Calculated properties

| crystal | system | method | remark | result |
|---|---|---|---|---|
| reaction AlCpCl2* → AlCpCl* + Cl* on Al-terminated NiAl(100) | - | harmonic transition-state theory on RPBE//rev-vdW-DF2 | an adsorbate's ring lies on the surface, and has nearly left its metal | log10 of the forward rate constant in s⁻¹ (200 °C) 9.2; log10 of the forward rate constant in s⁻¹ (300 °C) 9.8; log10 of the forward rate constant in s⁻¹ (400 °C) 10.3; log10 of the backward rate constant in s⁻¹ (300 °C, per site at unit coverages) 9.6 |
| CH3CH2I(ads) → C2H5(ads) + I(ads) on acetylacetonate-covered Ru(0001) (2.5 ligands/nm²) | 1.59 nm² cell, acac: acetylacetonate | harmonic transition-state theory on rev-vdW-DF2 | this method missed its lab check on clean surfaces' barriers | log10 of the forward rate constant in s⁻¹ (200 °C) 9.0; log10 of the forward rate constant in s⁻¹ (300 °C) 9.7; log10 of the forward rate constant in s⁻¹ (400 °C) 10.2; log10 of the backward rate constant in s⁻¹ (300 °C, per site at unit coverages) 3.1 |
| CH3CH2OH* dissociation to CH3CH2O* + H* on CH2CHCHCH2/Mo(110) with 1.8 CH2CHCHCH2 species/nm² | surface cell area 1.12 nm² | harmonic transition-state theory on r2SCAN+rVV10//rev-vdW-DF2 | the same calculation in rev-vdW-DF2 missed its lab check on clean surfaces' barriers; the layer has a lower arrangement that the search missed | log10 of the forward rate constant in s⁻¹ (200 °C) 12.3; log10 of the forward rate constant in s⁻¹ (300 °C) 12.5; log10 of the forward rate constant in s⁻¹ (400 °C) 12.7; log10 of the backward rate constant in s⁻¹ (300 °C, per site at unit coverages) -5.0 |
| dissociation of adsorbed Pt(CO) into Pt* and CO* on Pt(111) | - | harmonic transition-state theory on rev-vdW-DF2 | this method missed its lab check on barriers | log10 of the forward rate constant in s⁻¹ (200 °C) 6.5; log10 of the forward rate constant in s⁻¹ (300 °C) 7.5; log10 of the forward rate constant in s⁻¹ (400 °C) 8.3; log10 of the backward rate constant in s⁻¹ (300 °C, per site at unit coverages) 10.4 |
| the reaction Rh(acac)(CO)2* + O* → Rh(CO)2* + CH3C(O)2CHC(CH3)O* on Rh(211) precovered with 7.9 O per nm² | 1.78 nm² cell, acac: acetylacetonate | harmonic transition-state theory on optB88-vdW//rev-vdW-DF2 | the same calculation in rev-vdW-DF2 missed its lab check on clean surfaces' barriers; the surface itself rearranges; the layer rearranges into a higher form than its reference, and a lower one may exist; the barrier may be too low, as DFT didn't follow the whole path; DFT didn't follow the whole path; may be too fast, as any rise to the separated fragments isn't counted | log10 of the forward rate constant in s⁻¹ (200 °C, per site at unit coverages) -3.9; log10 of the forward rate constant in s⁻¹ (300 °C, per site at unit coverages) -1.2; log10 of the forward rate constant in s⁻¹ (400 °C, per site at unit coverages) 0.7 |
| CH3CHCHC* → CH3CCHC* + H* step on a θ-CuAl2(101) slab with mixed Al/Cu termination | - | harmonic transition-state theory on rev-vdW-DF2 | this method missed its lab check on barriers; the surface itself rearranges | log10 of the forward rate constant in s⁻¹ (200 °C) 3.8; log10 of the forward rate constant in s⁻¹ (300 °C) 5.5; log10 of the forward rate constant in s⁻¹ (400 °C) 6.7; log10 of the backward rate constant in s⁻¹ (300 °C, per site at unit coverages) 4.7 |
| reaction Ni(CH2CHCH)* → Ni* + CH2CHCH* on Ni/Si-terminated NiSi(010) (axes b < a < c) | - | harmonic transition-state theory on rev-vdW-DF2 | this method missed its lab check on barriers | log10 of the forward rate constant in s⁻¹ (200 °C) 4.5; log10 of the forward rate constant in s⁻¹ (300 °C) 6.0; log10 of the forward rate constant in s⁻¹ (400 °C) 7.0; log10 of the backward rate constant in s⁻¹ (300 °C, per site at unit coverages) 5.3 |
| reaction HfCp(NH)Cl2* + H* → HfCp(NH)Cl* + HCl* on Hf/N-terminated HfN(100) | - | harmonic transition-state theory on rev-vdW-DF2 | this method missed its lab check on barriers; the surface itself rearranges; freeing the products takes more than this barrier; only an estimate, as no saddle converged; a reactant or product has no intact minimum | log10 of the forward rate constant in s⁻¹ (200 °C, per site at unit coverages) -10.6; log10 of the forward rate constant in s⁻¹ (300 °C, per site at unit coverages) -6.5; log10 of the forward rate constant in s⁻¹ (400 °C, per site at unit coverages) -3.7 |
| step Si(CH3)(CHCH2)* → SiCH3* + CH2CH* on the (001) surface of η2-CuAl (b < c < a) with Al/Cu termination | - | harmonic transition-state theory on rev-vdW-DF2 | this method missed its lab check on barriers | log10 of the forward rate constant in s⁻¹ (200 °C) 1.8; log10 of the forward rate constant in s⁻¹ (300 °C) 4.0; log10 of the forward rate constant in s⁻¹ (400 °C) 5.5; log10 of the backward rate constant in s⁻¹ (300 °C, per site at unit coverages) 5.2 |
| H transfer to the surface (Si3H8* → SiH3SiHSiH3* + H*) on the Si-terminated Mo3Si(110) slab with a preadsorbed Cl layer of 8.9 atoms nm⁻² | surface cell area 1.35 nm² | harmonic transition-state theory on optB88-vdW//rev-vdW-DF2 | the same calculation in rev-vdW-DF2 missed its lab check on clean surfaces' barriers; the saddle has no imaginary mode on a rigid slab; the layer rearranges into a higher form than its reference, and a lower one may exist; the barrier may be too low, as DFT didn't follow the whole path; the saddle is mainly another motion than the bond's breaking | log10 of the forward rate constant in s⁻¹ (200 °C) -17.9; log10 of the forward rate constant in s⁻¹ (300 °C) -13.1; log10 of the forward rate constant in s⁻¹ (400 °C) -9.7; log10 of the reaction probability per collision from the gas (300 °C, if the layer doesn't block it) -25.5 |
| SiH3Cl* → SiH3* + Cl* step on Ni-terminated δ-Ni2Si(100), indexed with b < a < c, at an Si precoverage of 13.4 nm⁻² | surface cell area 1.05 nm² | harmonic transition-state theory on optB88-vdW//rev-vdW-DF2 | the same calculation in rev-vdW-DF2 missed its lab check on clean surfaces' barriers | log10 of the forward rate constant in s⁻¹ (200 °C) 5.7; log10 of the forward rate constant in s⁻¹ (300 °C) 6.7; log10 of the forward rate constant in s⁻¹ (400 °C) 7.5; log10 of the reaction probability per collision from the gas (300 °C) -4.4 |
| breakdown of SiH2SiH already adsorbed on Co/Si-terminated CoSi2(110) into SiH2* and SiH* | - | harmonic transition-state theory on optB88-vdW//rev-vdW-DF2 | the same calculation in rev-vdW-DF2 missed its lab check on barriers; the barrier may be far too high, as the path may not begin at the reactant's lowest pose; no saddle, as the path falls straight to the products | log10 of the forward rate constant in s⁻¹ (200 °C) 5.8; log10 of the forward rate constant in s⁻¹ (300 °C) 7.1; log10 of the forward rate constant in s⁻¹ (400 °C) 8.0; log10 of the backward rate constant in s⁻¹ (300 °C, per site at unit coverages) 9.0 |
| reaction AlCpCl* → AlCl* + (Cp)* on Al/Ru-terminated RuAl(110) | - | harmonic transition-state theory on r2SCAN+rVV10//rev-vdW-DF2 | the same calculation in rev-vdW-DF2 missed its lab check on barriers; an adsorbate's ring lies on the surface, and has nearly left its metal; the slab's lower magnetic state isn't used | log10 of the forward rate constant in s⁻¹ (200 °C) 11.4; log10 of the forward rate constant in s⁻¹ (300 °C) 11.8; log10 of the forward rate constant in s⁻¹ (400 °C) 12.0 |
| elementary step cyclo[CH(SiCl)CHCHCHCH]_ads → Cp_ads + SiCl_ads at the silicon/titanium-terminated Ti5Si3(0001) surface | - | harmonic transition-state theory on rev-vdW-DF2 | this method missed its lab check on barriers; the program warned about an electronic state; only an estimate, as no saddle converged | log10 of the forward rate constant in s⁻¹ (200 °C) 13.0; log10 of the forward rate constant in s⁻¹ (300 °C) 13.1; log10 of the forward rate constant in s⁻¹ (400 °C) 13.1; log10 of the backward rate constant in s⁻¹ (300 °C, per site at unit coverages) 4.1 |
| the reaction SiH2I2* → SiH2I* + I* on Si-terminated MnP-type RhSi(011) (axes b < a < c) precovered with 10.1 F per nm² | 1.58 nm² cell | harmonic transition-state theory on RPBE//rev-vdW-DF2 | the surface itself rearranges; the layer rearranges into a lower form than its reference; the layer has a lower arrangement that the search missed; the barrier may be too high, as the path starts above the reactants' lowest state; counts from the reactant's rearranged layer; the top may be too high, as its layer is in a higher form than the reactant's; may include a further rebuilding of the surface | log10 of the forward rate constant in s⁻¹ (200 °C) -32.6; log10 of the forward rate constant in s⁻¹ (300 °C) -24.9; log10 of the forward rate constant in s⁻¹ (400 °C) -19.4 |
| the reaction Al(CH3)2* → Al(CH3)* + CH3* on Al-terminated Ni2Al3(10-11) | - | harmonic transition-state theory on RPBE//rev-vdW-DF2 | - | log10 of the forward rate constant in s⁻¹ (200 °C) 12.8; log10 of the forward rate constant in s⁻¹ (300 °C) 12.8; log10 of the forward rate constant in s⁻¹ (400 °C) 12.9; log10 of the backward rate constant in s⁻¹ (300 °C, per site at unit coverages) 5.5 |